Formula	System	Functional	Remark	Arrhenius E$_a$ for molecular desorption at 250 °C [eV]	log10 k$_{des}$ (k$_{des}$ in s⁻¹) for desorption of the intact molecule at 150 °C	log10 k$_{des}$ (k$_{des}$ in s⁻¹) for desorption of the intact molecule at 250 °C
amorphous SiO2 with 4.1 OH per nm²	(cyclopentadienyl)tris(dimethylamido)hafnium adsorbed on a full inhibitor layer of (dimethylamino)trimethylsilane (bound by SiMe3(NMe2) + H* → SiC3H9* + C2H7N; 2.8 per nm²), less one molecule per cell,, 1.45 nm² cell	transition-state theory on ωB97M-V//r2SCAN+rVV10	not checked against measurements; one patch of a glass that a learned potential made; the slab has a lower form; with estimated vibrations	0.74	10.3	12.0